Ac2BrNO (#119) by r²SCAN+rVV10 -> average volume per atom 24.5 Å³/atom
CoCuLaSi2 (#119) by r2SCAN meta-GGA -> average volume per atom 16.8 Å³/atom
C16H13BrFN3O2S (#2) by r²SCAN+rVV10 -> average volume per atom 10.8 Å³/atom
Ga2OSc2Y2 (#139) by r2SCAN meta-GGA -> average volume per atom 20.3 Å³/atom